Simulation summary

* amorphous InGaZnO4 of low density (4.75 g/cm³), Ga atom (bonded to 4 O at 1.81 to 1.91 Å), defect-free, quenched sample 3: HSE06 on r2SCAN geometries (remark: such values missed their lab check; a learned potential made the glass) ⁷¹Ga NMR quadrupolar coupling parameter C_Q 24.8 MHz
* HfO2 (hafnium oxide) (No. 29), O vacancy defect neighboring an O vacancy defect, charge -1, spin 1/2, on the O site with 4 Hf at a mean 2.18 Å and the O site with 4 Hf at a mean 2.18 Å, about C1 symmetry, nucleus: Hf with 5 O at 2.04 to 2.26 Å, 3.26 Å from the atom with the most spin: r2SCAN on HSE06 geometries (remark: hardly checked against measurements for such a metal; this charge is never the stable one; the electron may be partly the host's own; the orbital term is left out, and may be large; the isotropic part lacks core polarization) Hf-177 isotropic HFCC 71.7 MHz, ¹⁷⁷Hf anisotropic hyperfine parameter b (A∥ = a + 2b) 5.94 MHz
* regular Si-Si bond with added H near the interface of Si4O5N2 on Si(001), 1.0 Å deep in Si, measured from interface 1: TASK (remark: one site in one model; the passivant doesn't stay bonded at the defect; the defect moves or rebonds away from this site; the same calculation in HSE06 missed its lab check) thermodynamic transition level ε(+1/0) relative to the Si valence band maximum 0.53 eV
* trimethyl(pyrrolidino)silane adsorbed on α-cristobalite SiO2(101) with 4.9 single silanols per nm², non-dissociative adsorption, θ = 0.61 nm⁻²: rev-vdW-DF2//r2SCAN+rVV10 (remark: the same calculation in r2SCAN+rVV10 missed its lab check) electronic adsorption energy ΔE_ads, exothermic negative -1.01 eV
* OSiO adsorbed on Si-terminated MnP-type RhSi(011) (axes b < a < c): r2SCAN+rVV10//rev-vdW-DF2 (remark: the same calculation in rev-vdW-DF2 missed its lab check) ΔEf (vs. H2O(g), SiH4(g), H2(g)) -2.87 eV
* reaction Rh(C2H4)(Cp)* → Rh(Cp)* + C2H4* on Rh(111): optB88-vdW//rev-vdW-DF2 (remark: the same calculation in rev-vdW-DF2 missed its lab check) activation barrier relative to the adsorbed reactant 0.50 eV
* electron-impact ion-pair formation from gas-phase MgI(OH) yielding MgI⁺ and OH⁻: CCSD(T)//ωB97X-D3(BJ) (remark: not checked against measurements) thermochemical threshold at 0 K 10.33 eV
* greenockite (cadmium sulfide), interstitial Cr atom, Δμi = 0 for all elements, relative to the elemental phases: r2SCAN+rVV10 with HSE06 band edges (remark: a lower state may be missing; not checked against measurements) defect formation energy with EF halfway between the VBM and CBM 0.87 eV, lowest-formation-energy charge state at midgap 2 e
* P–Sb pair (neutral atoms, isolated), energies in the center-of-mass system, collision at zero impact parameter, lowest state found: scalar-relativistic LDA (remark: not checked against measurements; the basis may hold a barely bound electron too tightly) closest-approach distance at 3000 eV 0.3804 Å
* the reaction SiHN(CH3)2* → SiN(CH3)2* + H* on W(110): rev-vdW-DF2 (remark: this method missed its lab check) activation barrier relative to the adsorbed reactant 0.05 eV
* diamond cubic silicon, substitutional S dopant neighboring an interstitial Cl atom, charge 0, spin 1/2, about Cs symmetry, nucleus: Si with 4 Si at 2.35 to 2.36 Å, 5.57 Å from the atom with the most spin: DD-PBE0 on HSE06 geometries N↑ − N↓ in the atom's Voronoi cell 0.020 electrons
* non-crystalline Ga2O3, Ga atom (neighbours O at 1.82, 1.86, 1.92, 1.99 and 2.21 Å; nearest metal Ga at 3.09 Å; 4.5 Å from the defect) at an O vacancy (charge +1; the missing O was bonded to 3 Ga; nearest metals Ga at 1.8 Å, Ga at 1.8 Å, Ga at 2.8 Å, Ga at 3.1 Å and Ga at 3.6 Å): r2SCAN meta-GGA (remark: not checked against measurements; a learned potential made the glass; this method's Ga and In couplings were 30 to 70% too small in two measured radicals; the isotropic part lacks core polarization; this form is never the stable one in HSE06) Ga-69 isotropic HFCC 81.2 MHz, smallest-magnitude principal component of the ⁶⁹Ga HFC tensor 78.5 MHz, intermediate-magnitude principal value of the ⁶⁹Ga hyperfine tensor 78.8 MHz, ⁶⁹Ga hyperfine coupling Azz (largest-magnitude principal value) 86.2 MHz
* the gas-phase dissociative electron attachment e⁻ + SiH2(NEt2) → SiH2 + NEt2⁻: r2SCAN-D4//ωB97X-D3(BJ) (remark: not checked against measurements) thermochemical threshold at 0 K 2.44 eV
* nickel atom replacing tungsten in a free-standing 2H-WSe2 monolayer: r2SCAN+rVV10 (remark: not checked against measurements) E_f (q = 0, fcc Ni and bcc W references) 3.38 eV
* extra H atom at an interstitial site near the amorphous HfO2/amorphous InGa3Zn2O8 interface, 3.3 Å from interface 2 in a-InGa3Zn2O8, bonded to 1 O for q = +1 and to 1 O for q = -1: HSE06 hybrid DFT (remark: one site in one model; shallow levels aren't counted; includes a wider rearrangement of the stack; its depth differs with its charge) charge state stable throughout the band gap of amorphous InGa3Zn2O8 1 e
* alpha-SnO (P4/nmm), Co on Sn's site, with the pure elements as reservoirs: rev-vdW-DF2 with HSE06 band edges (remark: an unsure finite-size correction; not checked against measurements) defect formation energy with EF halfway between the VBM and CBM 2.00 eV, lowest-formation-energy charge state at midgap 0.00 e
* amorphous 1:1:4 indium-gallium-zinc oxide, O atom (bonded to 1 In and 2 Zn; 3.69 Å from the defect) at interstitial H (charge -1; as a hydroxyl; nearest metals Zn at 2.4 Å, Zn at 2.4 Å, Ga at 3.1 Å, In at 3.4 Å and Ga at 3.4 Å): HSE06 on r2SCAN geometries (remark: such values missed their lab check; a learned potential made the glass; metals trap two of the electrons, and in HSE06 such forms are almost never as stable as charge +1) ¹⁷O C_Q 4.97 MHz
* gas-phase dissociation Re(O)Me → ReMe + O: PBE0-D3(BJ)//ωB97X-D3(BJ) (remark: not checked against measurements; includes a large, rough spin-orbit shift) BDE at 0 K 6.42 eV
* HfZrO4 (HZO) (No. 65), interstitial P atom: r2SCAN with HSE06 band edges (remark: a lower state may be missing; an unsure finite-size correction; the host's gap may be too narrow) ε(+5/+3) − Ev 2.64 eV, Ec − ε(+5/+3) 2.65 eV
* amorphous 5:1:6 indium-gallium-zinc oxide, nearest metal to an H on metal at an O vacancy holding one H (charge -1; with two electrons trapped on metals): HSE06 ΔSCF on r2SCAN geometries (remark: not checked against measurements; a learned potential made the glass; most sites may ionize in a larger cell; some sites aren't minima in HSE06; some sites include a lasting rearrangement of the glass; most sites are probably less stable than at charge +1) dispersion (1 s.d.) of gallium 2p core-level shifts among the 4 such sites occupied by gallium 0.31 eV
* Dy2O3 (Ia-3), interstitial P: r2SCAN with HSE06 band edges (remark: a lower state may be missing; an unsure finite-size correction; the host's gap may be too narrow; 4f levels left out) ε(+5/+3) − Ev 2.06 eV, Ec − ε(+5/+3) 3.39 eV, ε(+3/+1) − Ev 3.24 eV, Ec − ε(+3/+1) 2.21 eV
* strontium-doped ZrO2 in the polar Pca2_1 phase, Sr on 3.12% of cation sites with compensating V_O on 1.56% of O sites, Zr31SrO63 SQS (one configuration), (001) film strained biaxially by 0%, collective polarization reversal with role reversal of polar and spacer layers: DFT (PBEsol) (remark: the same calculation in r2SCAN+rVV10 missed its lab check; real films switch at far lower fields) ideal coercive field from the steepest point of the switching energy profile, forward 8.6 MV/cm, ideal coercive field from the steepest point of the switching energy profile, backward 7.0 MV/cm
* amorphous 3:1:2 indium-gallium-zinc oxide, In atom (bonded to 5 O; 3.28 Å from the defect) at interstitial H (charge -1; as H on metal; nearest metals Zn at 1.6 Å, Zn at 1.7 Å, Ga at 3.1 Å, In at 3.3 Å and In at 3.3 Å): HSE06 on r2SCAN geometries (remark: such values missed their lab check, which had only other elements; a learned potential made the glass; usually not the lowest form at this charge) ¹¹⁵In nuclear quadrupole coupling constant (C_Q) -439 MHz
* bare Mo(110) surface, reaction [C4H9S]* + Ru(tmm)(CO)3 → [C4H9S]Ru(tmm)(CO)2* + CO (Ru(tmm)(CO)3 = tricarbonyl(trimethylenemethane)ruthenium) at a full inhibitor layer of butanethiol (bound by BuSH → C4H9S* + ½ H2; 5.9 per nm²), less one molecule per cell,, 1.54 nm² surface unit cell: rev-vdW-DF2//r2SCAN+rVV10 (remark: not checked against measurements; the separated products may be too high) overall reaction energy, separated reactants to separated products 1.12 eV
* the gas-phase dissociative ionization e⁻ + TiF4(py) → TiF4 + pyridine⁺ + 2 e⁻, py: pyridine: r2SCAN-D4//ωB97X-D3(BJ) (remark: not checked against measurements) thermochemical threshold at 0 K 9.68 eV
* Ta(NH2)Cl5* isomerization to Ta(HCl)(NH)Cl4* on ε-TaN(10-11) (N termination): RPBE//rev-vdW-DF2 (remark: the barrier may be too low, as DFT didn't follow the whole path) activation barrier relative to the adsorbed reactant 1.44 eV
* scandium-doped Hf0.5Zr0.5O2 in the polar Pca2_1 phase, Sc on 6.25% of cation sites with compensating V_O on 1.56% of O sites, ε_biax = -3%, (111) film, one Hf15Zr15Sc2O63 SQS, monodomain, axes: 1 long, 3 along P (P = 0 in fluorite): r2SCAN meta-GGA (remark: not checked against measurements) elastic constant C11 421 GPa, elastic constant C22 415 GPa, elastic constant C33 409 GPa, elastic constant C23 145 GPa, elastic constant C13 145 GPa, elastic constant C12 185 GPa
* gas-phase dissociative ionization e⁻ + ZnCl(StBu) → Zn(StBu) + Cl⁺ + 2 e⁻: PBE0-D3(BJ)//ωB97X-D3(BJ) (remark: not checked against measurements) thermochemical threshold at 0 K 17.41 eV
* EtOH adsorbed on β-Si3N4(0001) with 6.0 OH and 6.0 NH per nm², non-dissociative adsorption, θ = 0.67 nm⁻²: HSE06-D3//r2SCAN+rVV10 (remark: not checked against measurements; the surface is metastable, as it has a lower form) electronic adsorption energy ΔE_ads, exothermic negative -0.75 eV
* gas-phase dissociative electron attachment e⁻ + IrCp(CO)(N2) → IrCp(CO)⁻ + N2: r2SCAN-D4//ωB97X-D3(BJ) (remark: not checked against measurements) thermochemical threshold at 0 K -0.09 eV
* PtBr⁺ + CO + 2e⁻ channel in electron ionization of gas-phase PtBr(CO): B2GP-PLYP-D3(BJ)//ωB97X-D3(BJ) (remark: not checked against measurements) thermochemical threshold at 0 K 12.00 eV
* bare Ru(0001) surface, reaction HfCp(NMe2)3 → C11H22HfN3* + H* (by C-H scission; HfCp(NMe2)3 = (cyclopentadienyl)tris(dimethylamido)hafnium) at a full inhibitor layer of acetylacetone (enol) (bound by Hacac → C5H7O2* + ½ H2; 2.5 per nm²), A = 1.57 nm², P = 10 Pa: transition-state theory on r2SCAN+rVV10 (remark: not checked against measurements; assumes that the H is carried off; the inhibitors move aside, over an unknown barrier; with estimated vibrations) log10 of the site-normalised net rate (s⁻¹) at 150 °C, parallel reactions not considered -11.9, log10 of the site-normalised net rate (s⁻¹) at 250 °C, parallel reactions not considered -11.0, log10 of the site-normalised net rate (s⁻¹) at 350 °C, parallel reactions not considered -10.3